Simulation summary

crystal, symmetry, functional, mean atomic volume [Å³ per atom]
Cu(BF4)2, C2/m, r2SCAN+rVV10, 11
Ir2Mg8Pt, "Immm, orthorhombic", r2SCAN, 18
AsCoNdO, "P4/nmm, tetragonal", r2SCAN, 17
Ti5Nb2Co2Pd, P4/mbm, r2SCAN, 16
Ag2O4W, "Pnnm, orthorhombic", r2SCAN, 14
Y2CuAu3, P4mm, r2SCAN, 20
Li2PdTeO6, Pnn2, r2SCAN, 10
Cl4FPa, "I4/m, tetragonal", r2SCAN+rVV10, 28